DFT results

SnPb3O4, two-dimensional structure by GGA-PBEsol => formation energy -1.13 eV per atom
Na6ZnSn2 in #12 by LDA => electronic density of states near the Fermi level (within about 0.4 eV) 0.167 states/eV per atom
B1 titanium carbide(110) slab, t_film = 12.3 Å by GGA-PBE => calculated band-gap energy 0.00 eV
W2SnS6 in P3m1, Se substituting for S (site 3 of 6), 1 in 24 by PET-OMAD-S (machine-learned potential) (remark: doubtful: it includes the strain energy of another functional's geometry) => energy of substitution 0.33 eV
delta′-LiAl3 in #221 by r²SCAN => mean atomic volume 16.0 Å^3/atom
SnGeSSe(11-20) slab in #160, t_film = 8.0 Å by LDA => IP 4.95 eV
RuNiSi4(11-20) slab in #166, t_film = 7.7 Å by GGA-PBE (remark: doubtful) => electronic density of states near the Fermi level (within about 0.2 eV) 0.396 states/eV per atom
Ti2FeCo in P4/mmm by LDA (remark: doubtful: it includes the strain energy of another functional's geometry) => formation energy -0.44 eV per atom
W4As4I3Br in Pm by LDA (remark: doubtful: it includes the strain energy of another functional's geometry) => energy of mixing ΔE_mix (reference states: WAsI and WAsBr, both in space group Pm) -5.150 meV/atom
HfTaNb2C4 in P4mm, neutral Nb vacancy (site 1 of 2), 32-atom cell, from the pure elements by r²SCAN => E_f 4.70 eV
AlB2-type NbB2 in P6/mmm, Ta substituting for Nb, under +1.2% of biaxial strain in the (0001) plane, 1 in 8 by rev-vdW-DF2 => electronic density of states near the Fermi level (within about 0.4 eV) 0.316 states/eV per atom
Pb3ZrTi2O9 in P4mm, In substituting for Pb (site 3 of 3), 1 in 6 by GGA-PBE => lattice parameter along the a axis 3.896 angstrom, c lattice constant 14.28 angstrom, average distance from the dopant site to its 4 nearest neighbors 2.363 angstrom, ΔV/V (per-atom volumes) -0.008 %
YCo2Ge2 in I4/mmm, Pd substituting for Co, 1 in 10 by GGA-PBEsol => energy of substitution -0.13 eV
ordered Sn0.5Ge0.5(001) slab in #51, H-capped slab of thickness 12.3 Å by GGA-PBE => calculated band-gap energy 0.00 eV
ordered FeSe0.5Te0.5 in #129 by LDA => magnetization M 1.07 μB per atom
HfGeTe4 in Cmc21, (110) surface, 11.5 Å film by r²SCAN => IP 4.93 eV
Sc6YGaN8 in #2 by r²SCAN => hole effective mass mh* harmonically averaged over directions 0.380 m_e, energy of mixing ΔE_mix (reference states: Sc3YN4 and Sc3GaN4, both in space group C2/m) 21.27 meV/atom
MgTaNbO6(100) slab in #102, t_film = 9.5 Å by GGA-PBEsol => E_vac − E_CBM 5.36 eV
Ge3C in P-4m2 by GGA-PBE => crystal density 5.428 g/cm³, average nearest-neighbor distance 2.192 angstrom, mean separation ⟨d⟩ between carbon and its 4 closest neighbors 2.123 angstrom, mean separation ⟨d⟩ between germanium and its 4 closest neighbors 2.306 angstrom
C40 tantalum digermanide(0001) slab, t_film = 9.1 Å by r²SCAN => electronic density of states near the Fermi level (within about 0.2 eV) 0.754 states/eV per atom
BaZnAsF in P4/nmm, neutral Zn vacancy, 32-atom cell, from the pure elements by GGA-PBE (remark: doubtful) => E_f 1.64 eV
ordered W0.5Mo0.5Si2 in #65 by LDA => bulk modulus B0 233 GPa
Mg2AlTaO6 in Fm-3m by GGA-PBE => ε∞ (isotropic average) 4.455
CsScF4(100) slab in #119, t_film = 16.2 Å by GGA-PBE => IP 7.91 eV